Within MACE-MPA-0 (machine-learned potential), Ti<sub>4</sub>InN<sub>3</sub> (P6<sub>3</sub>/mmc) is found to have a K<sub>0</sub> of 196 GPa.
Within PET-OMat-S (machine-learned potential), Sc<sub>2</sub>Ti<sub>2</sub>MoAl<sub>3</sub> (I-4m2) is found to have a K<sub>0</sub> of 104 GPa.
ZrRhPdCu (Pmmm) was studied in PET-OMat-S (machine-learned potential), where its K<sub>0</sub> equals 170 GPa.
Within r2SCAN, HfZr<sub>2</sub>Ru<sub>4</sub>Ge<sub>2</sub>Si<sub>2</sub> (Immm) is found to have a K<sub>0</sub> of 199 GPa.
TiMoNiCo<sub>5</sub> (Pmm2) was studied in EAM (force field), where its K<sub>0</sub> equals 148 GPa.
Fe6GaIn (P4/mmm) was studied in SevenNet-0 (machine-learned potential), where its K<sub>0</sub> equals 175 GPa.
TiMoCo (Imm2) (on the lattice of WMoCo) was studied in r2SCAN, where its K<sub>0</sub> equals 195 GPa.
Within PET-OMat-S (machine-learned potential), ordered Mg<sub>0.2</sub>Cd<sub>0.8</sub>S<sub>0.6</sub>Se<sub>0.4</sub> (C2/m) is found to have a K<sub>0</sub> of 67 GPa.